DFT results

Q: What does HSEsol give for a (101) film of Sc$_3$CuAl$_2$ (approximately 12 Å thick, {310} in cubic notation, with gallium replacing the outermost aluminum)?
A: The calculated E$_{gap}$ is 0.00 eV.

Q: What does DSH give for hexagonal Bi$_2$Si$_3$S$_9$ in #176?
A: The calculated E$_{gap}$ is 3.10 eV.

Task: estimate the hybrid DFT (HSE06) result for a trigonal BaIrGeO$_6$(11-20) slab in #149 (7.7 Å thick layer) (remark: not the ground state).
Answer: calculated E$_{gap}$ 1.43 eV

Q: What does HSEsol give for the Rb2RuCl5Br (100) surface in #107 (7.0 Å slab)?
A: The calculated E$_{gap}$ is 1.64 eV.